According to DFT-PBEsol, the W-Mn-Pt-Ni compound W2MnPtNi2 in #99 has an atomic volume of 13 Å³/atom.
At the PET-OMAD-S (machine-learned potential) level, Al2 S2 Se3 in #8 (using the Ga2Se3S2 cell parameters) shows a shear modulus (VRH average) of 26.96 GPa, a Young's modulus (Voigt–Reuss–Hill average) of 60.09 GPa, a Poisson's ratio (Hill) of 0.114, a polycrystalline longitudinal sound velocity of 4.068 km/s, a polycrystalline transverse sound velocity of 2.684 km/s and a θ_D from the mean sound velocity of 309.8 K.
At the DFT-r2SCAN level, Fe7Ni in Cmmm (remark: doubtful: it includes the strain energy of another functional's geometry) shows a formation enthalpy of 0.0 eV atom⁻¹.
According to DFT-r2SCAN, the V-Al compound V3Al in #123 has a density of states N(E) averaged over approximately E_F ± 0.2 eV of 0.780 states/eV per atom, a ⟨v_F⟩ of 2.338 10⁵ m/s and a relative energy vs. the P63/mmc polymorph of -75.70 meV per atom.